Calculated properties

Compound; Symmetry; Case; Method; Remark; Ballistic conductance per width [G₀/nm]; Ballistic conductance per cross-sectional area [×10¹⁵ S/m²]; Ratio to the bulk's ballistic conductance per area; Ratio to the bulk's conductivity (at the same constant relaxation time)
WSi2; #139; freestanding 0.39-nm-thick (001)-oriented thin film, 3 atomic layers, both faces Si-terminated and cut 1.29 Å above the next W layer, 300 K, current along [110]; r2SCAN; "not checked against measurements; a lower magnetic state may have been missed"; 7.21; 1.43; 10.9; 8.99